| compound | symmetry | case | method | result |
|---|---|---|---|---|
| orthorhombic Hg2Zn3SeTe4 | Imm2 | (010) facet, film 6.5 angstroms in thickness | DFT-LDA | E_vac − E_CBM 4.3 eV |
| Au | - | (111)-oriented film, ~12 Å thick, outermost Au replaced by Cu | AM05 | work function 4.6 eV |
| InI | - | (001)-oriented film, with a thickness of about 12 Å | r2SCAN meta-GGA | ionisation energy 5.3 eV |
| rhombohedral Co2Ni2Cu | R-3m | - | MACE-MPA-0 (machine-learned potential) | bulk modulus B0 199 GPa |